{"formula": "trigonal Zr3Sc2N4", "sg": "P-3m1, trigonal", "case": "dilute Cu impurity", "xc": "DFT (r2SCAN)", "heat of solution of Cu [eV]": 2.30, "heat of solution of Cu at saturation [eV]": 2.76, "change of volume by one atom of Cu [Å³]": 11.0, "excess of the heat at saturation over that from the element [eV]": 0.46}
{"formula": "Nb2AlB6", "sg": "P6/mmm", "case": "dilute Cu solute", "xc": "DFT (PBEsol)", "heat of solution of Cu [eV]": 0.51, "heat of solution of Cu at saturation [eV]": 1.06, "change of volume by one atom of Cu [Å³]": -2.7, "excess of the heat at saturation over that from the element [eV]": 0.55}
{"formula": "WIr7", "sg": "Fm-3m", "case": "dilute Cu solute", "xc": "DFT (r2SCAN)", "heat of solution of Cu [eV]": -1.04, "heat of solution of Cu at saturation [eV]": -1.04, "change of volume by one atom of Cu [Å³]": -2.7, "excess of the heat at saturation over that from the element [eV]": 0.00}
{"formula": "trigonal TiZr2C3", "sg": "P-3m1, trigonal", "case": "dilute Cu impurity", "xc": "DFT (r2SCAN)", "heat of solution of Cu [eV]": 1.22, "heat of solution of Cu at saturation [eV]": 1.22, "change of volume by one atom of Cu [Å³]": 9.6, "excess of the heat at saturation over that from the element [eV]": 0.00}
{"formula": "inverse Heusler GaCoFe2", "case": "dilute Cu impurity", "xc": "DFT (r2SCAN)", "heat of solution of Cu [eV]": -0.31, "heat of solution of Cu at saturation [eV]": -0.15, "change of volume by one atom of Cu [Å³]": 1.0, "excess of the heat at saturation over that from the element [eV]": 0.16}
{"formula": "NbSi", "sg": "Cmcm", "case": "dilute Cu solute", "xc": "DFT (r2SCAN)", "heat of solution of Cu [eV]": -0.03, "heat of solution of Cu at saturation [eV]": 0.25, "change of volume by one atom of Cu [Å³]": -0.5, "excess of the heat at saturation over that from the element [eV]": 0.28}
{"formula": "orthorhombic AlNb3C", "sg": "Cmcm, orthorhombic", "case": "dilute Cu impurity", "xc": "DFT (r2SCAN)", "heat of solution of Cu [eV]": 0.40, "heat of solution of Cu at saturation [eV]": 0.86, "change of volume by one atom of Cu [Å³]": -3.0, "excess of the heat at saturation over that from the element [eV]": 0.46}
{"formula": "HfZrC2", "sg": "P4/mmm", "case": "dilute Cu solute", "xc": "DFT (r2SCAN)", "heat of solution of Cu [eV]": 2.15, "heat of solution of Cu at saturation [eV]": 2.18, "change of volume by one atom of Cu [Å³]": 9.8, "excess of the heat at saturation over that from the element [eV]": 0.03}
{"formula": "cubic Ni4Co25", "sg": "I-43m, cubic", "case": "dilute Cu impurity", "xc": "DFT (r2SCAN)", "heat of solution of Cu [eV]": 0.09, "heat of solution of Cu at saturation [eV]": 0.09, "change of volume by one atom of Cu [Å³]": 1.1, "excess of the heat at saturation over that from the element [eV]": 0.00}